Computed values

trigonal ordered CuIn0.5Ga0.5O2 in P-3m1 by HSE06 → mean atomic volume 12.3 Å³ per atom
NH4MnF3 in Pnma by r2SCAN+U → ρ 2.85 g/cm³, decomposition energy ΔE_d (compound minus competing phases) -20 meV atom⁻¹; vs measured: NH4MnF3 (cubic perovskite, Pm-3m): density = 2.829 g/cm³ (298 K, X-ray diffraction)
trigonal Sn2Sb2Te5 in P-3m1 by perturbation theory (r2SCAN) → high-frequency dielectric constant ε_∞ used in the AMSET calculation 45.3
orthorhombic Pb2Ga2S5 in Pbca by HSE06 → computed direct gap E_g^dir 2.64 eV